First-principles data

hybrid DFT (HSE06) run on amorphous HfO2 on an amorphous SiO2 substrate, Hf atom (bonded to 4 O at 1.95 to 2.09 Å and 2 F at 2.11 to 2.24 Å; bonded to the added F; 0.6 Å into the amorphous HfO2 from the interface) at an O vacancy with added 2 F (charge 0; 0.8 Å into the amorphous HfO2 from the interface) in a stack (remark: one small model of the interface; includes a wider rearrangement of the stack) finished: IAO partial charge on Hf in the ground state = 1.70 e